InSb4Te7 (P-3m1), (0001) surface / r2SCAN+rVV10 / E<sub>surf</sub> 0.2 J/m^2
Cs5Ga3Se7 (C2/m) / r2SCAN+rVV10 / largest longitudinal-mode acousto-optic figure of merit 66.75 10⁻¹⁵ s³/kg / Brillouin figure (n⁷p²/ρv)_max 673 10⁻⁹ m² s/kg / dn_avg/dP 45.38 10⁻³ per GPa / highest photoelastic stress coefficient 23.47 per TPa
CoO<sub>9</sub>S<sub>3</sub>Sr<sub>2</sub> (P-1, #2) / Boltzmann equation in r2SCAN+U (remark: without scattering by spins) / κ<sub>L</sub>,max/κ<sub>L</sub>,min (r2SCAN+U, 300 K) 1.53 / lattice thermal conductivity along the least conductive direction at 300 K (r2SCAN+U) 1.02 W/(m K) / orientation-averaged phonon thermal conductivity at T = 300 K from r²SCAN+U Boltzmann transport calculations 1.29 W/(m K)
GeS<sub>4</sub>Zn<sub>2</sub> (I-4, #82) / HSE06 / electron complexity factor (HSE06) 0.9 / minimum eigenvalue of the electron effective mass tensor at the HSE06 level 0.27 mₑ / maximum eigenvalue of the electron effective mass tensor at the HSE06 level 0.31 mₑ / minimum same-k energy spacing from the lowest conduction band to the next near the conduction band minimum in HSE06 0.78 eV / assured Fermi surface complexity factor for electrons from HSE06 0.9 / assured electron density-of-states effective mass (HSE06) 0.26 mₑ
FeGa (R-3m, #166) / r2SCAN+DMFT at 600 K with a fixed double counting, paramagnetic, with an assumed rate for phonons / DMFT resistivity at 600 K 191 μΩ-cm / paramagnetic DMFT Seebeck coefficient at 600 K -6 μV K⁻¹
MnSi<sub>2</sub>Th (Cmcm, #63) / r2SCAN / magnetic moment 0.0 μ_B/atom
PbFCl-type FLaSe / r2SCAN / formation enthalpy -3.3 eV atom⁻¹
OZn (F-43m, #216) / HSE06 / magnetic moment 0.0 μ_B/atom [lab value: OZn (P63mc): saturation moment per atom 0.0045 μB (298 K, defect-induced magnetism, 480 nm thick film, maximum versus thickness; bulk is diamagnetic, SQUID magnetometry)]